First-principles data

Calculations on interstitial F at the coincidence interface of Pnma NiSi(010) with Ta-terminated WC-type TaN(0001) (one solute atom per 1.42 nm², matched at 5:19 surface cells, rotated by 7.4°, TaN strained by 3.5% and -3%) with PBEsol (remark: not checked against measurements; an idealized interface, with no sites tried inside the TaN) yield a segregation energy from an interstitial site in bulk NiSi (negative if bound) (most stable site) of -2.45 eV.